Simulation summary

crystal & case & method & remark & -1/-2 trap level above the valence band edge of 4H-SiC [eV] & depth of the -1/-2 charge transition level below the conduction band edge of 4H-SiC [eV] & trap energy E$_T$ − E$_V$ for the -1/-2 transition, with respect to the a-SiO$_2$ valence band [eV] & (-1/-2) charge transition level below the CBM of amorphous SiO$_2$ [eV] \\
\hline
C on Si's site near the interface of SiO2 on the polar faces of 4H-SiC (model 3) & 1.6 Å into the 4H-SiC from interface 2, the C face, (000-1), of 4H-SiC against SiO2, at a site bonded to 4 C & HSE06 hybrid DFT & one site in one model; a metastable level; includes a wider rearrangement of the stack; this method missed its lab check & 2.91 & 0.23 & 5.56 & 1.91 \\